r2SCAN with HSE06 band edges run on holmium/gallium arsenide (100) stack (remark: this method failed a lab check: a barrier's change between two contacts on one III–V crystal; this method failed a lab check: a barrier's change between two nitrides or other such compounds on Si or Ge; 4f levels left out) finished: electron barrier = 0.09 eV, hole barrier = 1.14 eV [lab value: Ho on GaAs: Schottky barrier for electrons = 0.74 eV (film, 1e+16 carriers per cm³, MOCVD-grown GaAs, metal deposited in UHV, I-V)]
r²SCAN run on crystalline MoTc on amorphous HfO2 with 7 O/nm² between them (remark: a learned potential made the glass) finished: work function of the parted electrode = 5.520 eV, unrelaxed work of separation = 2.623 J/m²